Computed values

According to ωB97X-D3(BJ), gaseous Cu(Me-amd)2 (name: bis(N,N'-dimethylacetamidinato)copper) has a Cu(center)–N(ligand) distance of 2.002 angstrom, a minimum bond angle θ(N–Cu–N) of 66 degrees and a maximum bond angle θ(N-Cu-N) of 180 degrees. According to r²SCAN+rVV10, a free-standing (111) film of 5 cation layers cut from polar orthorhombic (Pca21) ZrO2 (polar axis c, with 1 HCl taken up on each face per 46 Å² cell) (remark: the same calculation in HSE06 missed its lab check; it may have no barrier to the lower form; sensitive to the arrangement of H; only metastable; the k-mesh can miss a band edge) has an ionization energy from the bulk VBM at the positive polar surface of 7.54 eV. According to r2SCAN, an O atom (bonded to 1 In and 2 Ga; 3.44 Å from the defect) at an O vacancy holding one H (charge -1; as H on metal; the missing O was bonded to 2 In and 1 Ga; nearest metals Ga at 1.6 Å, In at 1.9 Å, In at 2.4 Å, In at 3.1 Å and Ga at 3.1 Å) in amorphous In-Ga oxide (In:Ga = 2:1) (remark: such values missed their lab check; a learned potential made the glass; metals trap two of the electrons, and in HSE06 such forms are almost never as stable as charge +1) has a ¹⁷O quadrupolar coupling constant C_Q of 4.64 MHz and an asymmetry parameter of the nuclear quadrupole interaction of 0.46. At the rev-vdW-DF2//r²SCAN+rVV10 level, the ligand transfer F* + Si(CH3)3(NMe2) → NMe2* + SiF(CH3)3, which hands NMe2 to a top Hf atom (originally bonded to 5 F and 3 O) on F-covered monoclinic HfO2(-111), 18.3 F atoms/nm² (cell area 1.31 nm²) (remark: not checked against measurements; the starting site has a lower form; the surface is metastable, as it has a lower form) shows an adsorption energy before reaction (negative if bound) of -0.49 eV, an energy change of reaction, separated reactants to products after desorption of 0.11 eV, an E(adsorbed products) − E(separated reactants) of -0.31 eV, a product desorption energy of 0.42 eV and an energy of the separated products relative to the separated reactants, in the most stable surface configuration found of -0.07 eV. According to r2SCAN, an O atom (bonded to 2 Ga and 1 Zn; 2.81 Å from the defect) at an O vacancy (charge +2; the missing O was bonded to 3 Ga and 1 Zn; nearest metals Ga at 2.4 Å, Ga at 2.4 Å, Ga at 2.5 Å, Zn at 2.7 Å and Zn at 3.0 Å) in amorphous Ga-Zn-O with Ga:Zn = 2:1 (remark: not checked against measurements; a learned potential made the glass; includes a lasting rearrangement of the glass; without the cell's charged background, about 0.2 eV higher per unit of positive charge; with the core hole its sign may differ) has an initial-state oxygen 1s core-electron binding energy minus its mean value in the film without defects of -0.03 eV and an O 1s binding energy shift in the initial-state approximation, relative to the same atom without the defect of 0.22 eV. At the harmonic transition-state theory on optB88-vdW//rev-vdW-DF2 level, the forward step from cyclo[CCH2CH2CHCHCH2CH2CH]* to cyclo[CCH2CHCHCHCH2CH2CH]* + H* on the Al/Cu-terminated (101) surface of θ-CuAl2 (remark: the same calculation in rev-vdW-DF2 missed its lab check on barriers) shows a log10(k_1/s⁻¹), forward step, T = 200 °C of 3.3, a log10(k_1/s⁻¹), forward step, T = 300 °C of 4.8, a log10(k_1/s⁻¹), forward step, T = 400 °C of 5.9 and a log10 of the reverse rate coefficient in s⁻¹ per surface site at 300 °C, for unit coverages of the reacting species of 5.4. At the PBEsol ΔSCF on HSE06 geometries level, a Zr atom (bonded to 5 O at 2.05 to 2.14 Å; 2.5 Å from the defect's centre; 0.9 Å into the amorphous ZrO2 from the interface) at an O vacancy (charge -1; spin moment 1 μB; 1.9 Å into the amorphous ZrO2 from the interface) in a stack of a-ZrO2-coated a-Al2O3 (remark: atoms' shifts narrowly missed their lab check; one small model of the interface; the mean of any spin-split line; includes a move of the unpaired electrons, which photoemission may not show) shows a Zr 3d core-level shift with respect to the mean binding energy in the interior of a-ZrO2 without the defect of -1.66 eV. According to HSE06 on r²SCAN geometries, an O atom (bonded to 2 In and 1 Zn; 3.92 Å from the defect) at an O vacancy holding two H (charge +2; as one H on metal and a hydroxyl; the missing O was bonded to 1 In and 3 Zn; nearest metals Zn at 1.7 Å, In at 1.9 Å, Zn at 2.2 Å, Zn at 2.7 Å and In at 3.3 Å) in amorphous In-Zn-O with In:Zn = 1:2 (remark: such values missed their lab check; a learned potential made the glass) has a ¹⁷O quadrupolar coupling constant C_Q of 4.55 MHz. According to rev-vdW-DF2, inward diffusion of C at the TiN(100) surface (1.4 C/nm², most stable surface site → most stable subsurface site within the top 2.15 Å) (remark: not checked against measurements; run without spin, though it may be magnetic) has an effective barrier for the overall process, ZPE not included of 0.34 eV, a ΔE_ZPE (transition state minus initial state) of 0 eV and a frequency prefactor evaluated at 300 °C of 4.1e+12 s⁻¹. According to RPBE//r²SCAN+rVV10, the reaction O(surface) + H2S(g) → S(surface) + H2O(g) on initially bare MgO(100) with 11.4 × 10¹⁴ O cm⁻² replaced by S (cell area 1.41 nm²) (remark: not checked against measurements; a rebuilt layer, which a real surface needn't reach; the slab may be too thin) has an average ΔE of reaction over the coverage range from zero to the present coverage of 0.59 eV and a coverage-averaged reaction energy, 8.5 nm⁻² → this coverage of 0.44 eV. According to r²SCAN+rVV10, the reaction Zn-O + HF → Zn-F + H-O of one molecule with one Zn-O bond in a-ZnSnO3 (at one 2 Å bond picked for a low transition state and for a low product, with the attacked Zn bonded to 4 O, and the leaving O to 1 Zn and 2 Sn at angles of 102° and 117° to the bond) (remark: a learned potential made the glass) has a theoretical gamma-point energy gap of the simulation cell before exposure to the molecule of 1.22 eV. At the RPBE level, a single Sb adatom at a type-A step edge (square microfacet) of Cu(111) (remark: not checked against measurements) shows an adatom adsorption energy at the lower step edge, referenced to the isolated atom (negative if bound) of -3.389 eV. According to HSE06, a Cl-for-O substitution neighboring a Ge-for-Al substitution (Cl_O–Ge_Al) in alpha-Al2O3 (R-3c, No. 167) (charge -1, spin 1/2, about C1 symmetry, nucleus: Cl with 3 Al at 2.12 to 2.22 Å and 1 Ge at 2.65 Å, part of the defect, 2.65 Å from the atom with the most spin) has a ∫(ρ↑ − ρ↓) dV over the atom's Voronoi cell of 0.060 electrons, a s-projected spin magnetization within the atom's PAW sphere of 0.004 electrons, an integrated p spin density inside the atomic PAW sphere of 0.014 electrons and a d-orbital spin population in the atom's PAW sphere of 0.016 electrons. At the harmonic transition-state theory on r²SCAN+rVV10//rev-vdW-DF2 level, SiH3CH3(ads) → CH3(ads) + SiH3(ads) on Mo3Si(110) (Si termination, F precoverage 17.7 nm⁻²) (A = 1.35 nm²) (remark: the same calculation in rev-vdW-DF2 missed its lab check on clean surfaces' barriers; the surface itself rearranges; the layer rearranges into a higher form than its reference, and a lower one may exist; only an estimate, as no saddle converged) shows a log10(k_1/s⁻¹), forward step, T = 200 °C of -40.1, a log10(k_1/s⁻¹), forward step, T = 300 °C of -31.4, a log10(k_1/s⁻¹), forward step, T = 400 °C of -25.2, a log10 of the reverse rate coefficient in s⁻¹ per surface site at 300 °C, for unit coverages of the reacting species of -0.8 and a log10 of the reactive sticking probability at 300 °C, assuming no blocking by the layer of -44.1. At the RPBE on r²SCAN+rVV10 geometries level, one Ga atom on a free-standing 1H-WS2 sheet with an O impurity on one S site of the upper surface (remark: not checked against measurements) shows a through-sheet diffusion barrier from above, starting at the landing site of 5.86 eV and an activation energy for passing through the sheet from below, starting from the landing site of 5.65 eV. At the r²SCAN+rVV10 level, W(CO)6 on clean hexagonal La2O3(0001) (adsorbed without dissociation, 0.83/nm²) (remark: not checked against measurements) shows an adsorbate binding energy E_b (more negative = stronger binding) of -1.18 eV.